When the (100) facet of GeB2As4O11 (C2) is calculated with r2SCAN, the surface energy is 0.5 J m⁻².
When the (110) surface of Co2CdIn5 (Cccm) is calculated with r2SCAN, the surface energy is 0.8 J m⁻².
We ran r2SCAN on the (10-13) surface of Sr2PtInGaAs3 (P3m1) and found that its surface energy is 0.8 J m⁻².
When the (103) facet of Na4Pt2O (I4/mmm) is calculated with r2SCAN, the surface energy is 0.6 J m⁻².
We ran PBEsol on the (201) surface of Nb6InSb (Pm-3) and found that its surface energy is 2.1 J m⁻².
When the (100) surface of Gd2Mn2Ni5Cu3 (Cmcm) is calculated with r2SCAN, the surface energy is 1.8 J m⁻².
When the (20-1) surface of NdCrOSe2 (C2/m) is calculated with r2SCAN (remark: perhaps lowered by a distortion), the surface energy is 1.2 J m⁻².
We ran r2SCAN+rVV10 on the (211) facet of SiCF8 (P-43m) and found that its surface energy is 0.1 J m⁻².
We ran r2SCAN on the (111) facet of ordered Ta0.75Nb0.25 (Pm-3n) and found that its surface energy is 2.6 J m⁻².
When the (001) surface of Ag3TaS4 (I-42m) is calculated with r2SCAN+rVV10, the surface energy is 0.3 J m⁻².
When the (0001) facet of RhBO3 (P6_322) is calculated with r2SCAN (remark: may be polar), the surface energy is 2.8 J m⁻².
When the (10-10) surface of Sr3In4Ga2As6 (P63mc) is calculated with r2SCAN, the surface energy is 0.6 J m⁻².
When the (010) facet of TaW3 (Immm) is calculated with r2SCAN, the surface energy is 3.4 J m⁻².
When the (01-12) surface of Pb6UO12 (R3) is calculated with r2SCAN, the surface energy is 0.3 J m⁻².
When the (012) facet of ordered GeSe0.5S0.5 (Pmc2_1) is calculated with r2SCAN, the surface energy is 0.2 J m⁻².
When the (01-12) facet of CdGa2O4 (R3m) is calculated with PBEsol (remark: may be polar), the surface energy is 1.1 J m⁻².
When the (221) facet of HfCu4Si2 (P4_2/mnm) is calculated with r2SCAN, the surface energy is 1.7 J m⁻².
We ran r2SCAN on the (010) facet of TaMo (Cmmm) and found that its surface energy is 2.9 J m⁻².
We ran PBEsol on the (131) surface of HfTi2Nb3 (Cmmm) and found that its surface energy is 2.1 J m⁻².
We ran r2SCAN+rVV10 on the (0001) surface of HgAl2Se2 (R-3m) and found that its surface energy is 0.1 J m⁻².
We ran r2SCAN on the (40-1) facet of Na2BaMo2O8 (C2/c) and found that its surface energy is 0.3 J m⁻².
We ran r2SCAN on the (40-41) surface of V3WN4 (P-6m2) and found that its surface energy is 3.0 J m⁻².
We ran r2SCAN on the (110) facet of Pb4Sn2TaSbO13 (P2_1) (remark: may be polar) and found that its surface energy is 1.0 J m⁻².
We ran r2SCAN on the (11-20) facet of Be3V2O8 (R3) (remark: may be polar) and found that its surface energy is 1.0 J m⁻².